Calculated properties

crystal & symmetry & case & functional & remark & result \\
\hline
β-Ga$_2$O$_3$ & C2/m & Au$_{Ga}$ center, at the Ga site with 6 O neighbors (average distance 2.00 Å), spin moment 0 μB in the 0 charge state and 1 μB in the -1 charge state & HISS & the host also self-traps holes; such barriers missed their lab check, and real ones can be far lower & Marcus hole-capture barrier, q = -1 0.84 eV \\
GaN (0001) slab carrying 0.75 Cl per top Ga & - & reaction Ga* + Cl* + HCOOH(g) → Ga(HCOO)* + HCl(g) at a top Ga atom (originally bonded to 3 N and 2 Cl), A = 1.05 nm² per surface cell & HSE06-D3(BJ)//r2SCAN+rVV10 & not checked against measurements; the polar slab has an unscreened field & ΔE$_{rxn}$ for the ligand-uptake step -0.52 eV \\
amorphous phase of In-Ga-Zn-O with 1:4:1 cation stoichiometry & - & Ga atom (bonded to 4 O; 2.67 Å from the defect) at interstitial H (charge +1; as a hydroxyl; nearest metals Zn at 2.5 Å, Ga at 2.5 Å, Ga at 2.6 Å, Zn at 2.6 Å and Ga at 2.7 Å) & DFT (r2SCAN) & such values missed their lab check; a learned potential made the glass & ⁷¹Ga quadrupole coupling constant (C_Q) 7.2 MHz; asymmetry η$_Q$ of the quadrupole coupling tensor 0.61 \\
protolytic elimination of HCl from RhCl3 + CH3SH to form Rh(CH3S)Cl2 in the gas phase & - & - & ωB97X-D3(BJ) & a ground state's spin is unsure & Rh–Cl bond distance (reacting bond, first reactant) 2.16 angstrom; Rh–Cl Mayer bond order in the first reactant (reacting bond) 1.09; Hirshfeld atomic charge on rhodium in reactant 1 0.47 e \\
Si(001)/SiO$_2$ interface & - & Si dangling bond (backed by three Si, a centre of the Pb family) near the interface, 0.9 Å into the Si from interface 1, total charge 0, reaction: Si• + H2 → Si-H + H & HISS & one path at one site in one model; the released atom ends up bonded, not free; the same calculation in HSE06 missed its lab check & E$_a$,fwd 0.66 eV \\
gaseous Sn(OEt)4 & - & name: tetraethoxotin & binary-encounter-Bethe (BEB) theory on G0W0 levels//ωB97X-D3(BJ) & not checked against measurements & total ionization cross section at an incident electron energy of 12 eV 0.833 Å²; total ionization cross section at an incident electron energy of 15 eV 3.68 Å²; total ionization cross section at an incident electron energy of 20 eV 11.0 Å²; total ionization cross section at an incident electron energy of 30 eV 22.1 Å²; total ionization cross section at an incident electron energy of 50 eV 31.6 Å²; total ionization cross section at an incident electron energy of 70 eV 34.0 Å² \\
α-cristobalite SiO$_2$(101) slab terminated by 2.4 Me3SiO and 2.4 OH groups per nm² of surface & - & C atom (in a molecule with no bond to the surface; bonded to H and 2 N; C-N 1.32 to 1.34 Å) of intact adsorbed 1,2,4-triazole, surface coverage 0.61 nm⁻² & r2SCAN ΔSCF on r2SCAN+rVV10 geometries & its lab check passed, but had no case like this; one of several forms of this termination & C 1s core ionization energy (relative to the vacuum level of the surface with no adsorbate, calibrated using one experimental peak) 291.71 eV \\
BN & F-43m & boron recoil atom, PKA bonded to 4 N, 184-atom supercell, T = 0 K, recoil about 3° off [-1-1-1] and 68° from the direction to a bonded neighbor, impact parameter 0.2 Å with the N atom 4.7 Å ahead, single trajectory at a PKA energy of 61.6 eV & r2SCAN molecular dynamics & - & primary knock-on atom (PKA) kinetic energy E$_k$ at a simulation time of 22.57 fs 1.54 eV; primary knock-on atom (PKA) kinetic energy E$_k$ at a simulation time of 34.05 fs 0.22 eV; primary knock-on atom (PKA) kinetic energy E$_k$ at a simulation time of 50.86 fs 3.85 eV; primary knock-on atom (PKA) kinetic energy E$_k$ at a simulation time of 75.93 fs 9.87 eV; primary knock-on atom (PKA) kinetic energy E$_k$ at a simulation time of 114.8 fs 0.25 eV; primary knock-on atom (PKA) kinetic energy E$_k$ at a simulation time of 172.29 fs 0.49 eV \\